DFT results

PdSbTe (P213) by r²SCAN -> calculated band gap 0.00 eV; vs experiment: PdSbTe (cobaltite type): band gap 0 eV (a metal, no gap)
PtBe5 (F-43m), holes by HSE06 with spin–orbit coupling -> Seebeck coefficient at 300 K (doping 1e+18 per cm³) 483 μV/K, Seebeck coefficient at 300 K (doping 1e+19 per cm³) 295 μV/K, Seebeck coefficient at 300 K (doping 1e+20 per cm³) 132 μV/K, Seebeck coefficient at 300 K (doping 1e+21 per cm³) 36 μV/K
tetragonal CuLi3O3 (P4_2/mnm, No. 136) by r²SCAN -> mean phonon frequency (Li) 434 cm-1, mean phonon frequency (Cu) 278 cm-1, mean phonon frequency (O) 437 cm-1
cubic ordered Sr0.75Ca0.25O (Pm-3m, No. 221) by r²SCAN (remark: without LO-TO splitting) -> highest zone-center phonon frequency 348 cm-1
monoclinic AgAsO2 (C2, No. 5) by r²SCAN (remark: signs depend on the cell's orientation) -> ions' part of the Pockels coefficient (r12) 1.36 pm/V, ions' part of the Pockels coefficient (r52) -0.38 pm/V, ions' part of the Pockels coefficient (r43) -0.20 pm/V, ions' part of the Pockels coefficient (r22) -0.22 pm/V, ions' part of the Pockels coefficient (r61) 0.89 pm/V, ions' part of the Pockels coefficient (r63) -0.01 pm/V
TmCrO3 (Pnma) by r2SCAN+U (remark: without LO-TO splitting) -> highest zone-center phonon frequency 707 cm-1
monoclinic copper(II) pyroarsenate (C2/c, No. 15) by r²SCAN -> rms displacement along one axis at 0 K (Cu) 0.044 Å, rms displacement along one axis at 0 K (As) 0.036 Å, rms displacement along one axis at 0 K (O) 0.064 Å
monoclinic Te4V5 (C2/m, No. 12) by r²SCAN -> vibrational free energy (50 K) 30 meV/atom, vibrational free energy (100 K) 26 meV/atom, vibrational free energy (200 K) 7 meV/atom, vibrational free energy (298 K) -23 meV/atom, vibrational free energy (600 K) -158 meV/atom, vibrational free energy (1000 K) -396 meV/atom